DFT results

H loss from CH₂NH₂* to give CH₂NH* and H* on the N-terminated (101̄1) facet of epsilon-TaN / r2SCAN+rVV10//rev-vdW-DF2 (remark: the same calculation in rev-vdW-DF2 missed its lab check) / transition-state energy relative to the adsorbed reactant: 0.92 eV
wurtzite AlN with Zn on 16.7% of the cation sites and Si on 16.7% of the cation sites, (0001) film at +2% biaxial strain, one quasi-random Al32Zn8Si8N48 cell, single domain / r2SCAN+rVV10 (remark: not checked against measurements) / C11: 349 GPa / C12: 108 GPa / C13: 102 GPa / C33: 337 GPa / C44: 115 GPa
free-standing (1̄11) slab of monoclinic (P21/c) HfO₂ with 5 cation layers, with 3 NH3 taken up on each face per 44 Å² cell / r2SCAN on r2SCAN+rVV10 geometries (remark: not checked against measurements) / surface energy per unit area (mean of both faces, relative to the crystal and free NH3 at 0 K): 0.25 J/m² / ΔE vs. bulk m-phase (P21/c) and free NH₃ at 0 K: 67.0 meV per cation / ΔE_ads per NH₃ vs. the bare slab (exothermic if negative): -0.921 eV
the reaction 3 Mo(C6H6)2(g) + 1/3 Si3H8(g) → Mo3Si(s) + 6 C6H6(g) + 4/3 H2(g) / ωB97M(2) with measured sublimation enthalpies and rev-vdW-DF2's formation energy of the solid (remark: the same calculation in ωB97M-V missed its lab check) / reaction enthalpy at 298 K: -5.38 eV
the gas-phase dissociative electron attachment e⁻ + CF3OCHF2 → CHF2OCF2⁻ + F, parent molecule: difluoromethyl trifluoromethyl ether / r2SCAN-D4//ωB97X-D3(BJ) (remark: not checked against measurements) / 0 K thermochemical threshold energy: 3.43 eV
wurtzite gallium(III) nitride (P6₃mc, hexagonal), silicon incorporated on the nitrogen sublattice, net spin 0 μB at charge +3 and 1 μB at charge +2 / DD-r2SCAN (remark: it has rearranged away from the named sites; one charge is never the lowest (negative U); the same atoms are lower as another defect) / transition level ε(+3/+2) measured from the VBM: 1.63 eV / transition level ε(+3/+2) measured down from the CBM: 2.07 eV
interstitial H in amorphous InGaZnO4 of low density (4.75 g/cm³), 168-atom sample no. 2, Fermi level at the conduction band minimum, against ½H2 / HISS (remark: a learned potential made the glass; the activation energy is too high, to judge by measurements) / E_f + Em (lowest formation energy, long-range migration barrier), q = +1: 1.13 eV
amorphous Ga₂O₃, O atom (neighbours Ga at 1.84 Å (which has 4 O), Ga at 1.84 Å (4 O), Ga at 2.00 Å (5 O)), defect-free, quenched sample 4, 1 eV broadening, energy scale calibrated to ZnO's measured peak / r2SCAN with half a core hole (remark: not checked against measurements; a learned potential made the glass) / absolute height of the 1st of 3 peaks in the oxygen K-edge absorption spectrum: 0.97 Mb / O K-edge XAS peak cross-section (peak 2 of 3): 0.93 Mb / σ_abs at the 3rd of 3 O K-edge peaks: 1.07 Mb